DFT results

At the LDA level, ZrSSe in P3m1, #156 shows an atomic volume of 22 Å3/atom.

According to rev-vdW-DF2, InGe₂BiSe₅ in P3m1, #156 has a mass per unit volume of 6.250 g/cm3, a mean nearest-neighbour (NN) spacing of 2.738 Å, a unit-cell parameter a of 4.000 Å, a lattice parameter c of 16.56 Å and an average of the 6 shortest interatomic distances from the In site of 2.818 Å.

At the HSE06@PBE level, SnSi₃CGe₃ in Cm, #8 (biaxial ε∥ = -0.75%, (001) plane) shows a theoretical band gap Eg of 0.5 eV.

According to PBEsol, La₂Sc₂SnSi in I4mm, #107 (biaxial ε∥ = +1%, (001) plane) has a strain along the (001) plane normal of -0.660 %.